cubic Y2O3 (Ia-3), N on O's site next to Si on Y's site, charge -1, spin 1/2, on the Y site with 6 O at a mean 2.28 Å, about C1 symmetry by DD-PBE0 on HSE06 geometries (remark: this charge is never the stable one) → net spin on all the N atoms 0.00 electrons, net spin on all the O atoms 0.38 electrons, net spin on all the Si atoms 0.01 electrons, net spin on all the Y atoms 0.62 electrons
Si2N2O (Cmc2_1, no. 36), vanadium at the Si position, 0 charge state, S = 1/2, symmetry close to C1 by PBEsol on HSE06 geometries → net spin on all the N atoms 0.03 electrons, net spin on all the O atoms 0.02 electrons, net spin on all the Si atoms 0.05 electrons, net spin on all the V atoms 0.91 electrons